First-principles data

| formula | space group | system | functional | remark | surface energy per unit area [J m-2] |
|---|---|---|---|---|---|
| RhSn₄ | I4₁/acd | (001)-oriented surface, 5.8 Å thick film | HISS | doubtful: it includes the strain energy of another functional's geometry | 0.6 |